Calculated properties

* WRu3Ga2 [I4/mmm]: r²SCAN DOS(E_F)/(mean DOS on the emptier side) 0.38, avg. density of states g(E) (emptier side) 0.44 per eV per atom
* Cs3TaTe5 [Cmc21, no. 36]: r²SCAN DOS(E_F)/(mean DOS on the emptier side) 1.11, avg. density of states g(E) (emptier side) 0.43 per eV per atom
* Ti8Mo3Rh5 [Pm-3m, no. 221]: r²SCAN DOS(E_F)/(mean DOS on the emptier side) 0.29, avg. density of states g(E) (emptier side) 0.95 per eV per atom
* Sc2Co3Si [P63/mmc, no. 194]: r²SCAN DOS(E_F)/(mean DOS on the emptier side) 0.93, avg. density of states g(E) (emptier side) 0.73 per eV per atom